Simulation summary

* N_O with added F near the a-Al2O3/a-InGaZnO4 interface, 2.5 Å into the amorphous InGaZnO4 from interface 1: TASK (remark: one site in one model; a metastable level in HSE06; the glass itself may hold the carrier; the same calculation in HSE06 missed its lab check) E_t − E_v (0/-1), a-InGaZnO4 0.23 eV
* an O vacancy with added N near the interface of amorphous SiO2 on amorphous InGaZnO4, 2.2 Å into the amorphous InGaZnO4 from interface 2: TASK (remark: one site in one model; the same calculation in HSE06 missed its lab check) E_t − E_v (0/-1), a-InGaZnO4 1.33 eV
* interstitial oxygen near the interface between amorphous HfO2 and the underlying amorphous InGaZnO4, 0.7 Å into the amorphous InGaZnO4 from interface 1, bonded to 1 In + 1 O at charge +1, bonded to 1 Ga + 1 In + 1 Zn at charge -2: hybrid DFT (HSE06) (remark: one site in one model; a metastable level; the glass itself may hold the carrier; includes a wider rearrangement of the stack; the defect moves or rebonds away from this site; not converged with the cell's size; its depth differs with its charge; this method missed its lab check) E_t − E_v (-1/-2), a-InGaZnO4 1.92 eV, thermodynamic transition level (-1/-2), energy below the conduction band minimum of amorphous InGaZnO4 0.70 eV, E_t − E_v (-1/-2), a-HfO2 1.66 eV, thermodynamic transition level (-1/-2), energy below the conduction band minimum of amorphous HfO2 3.89 eV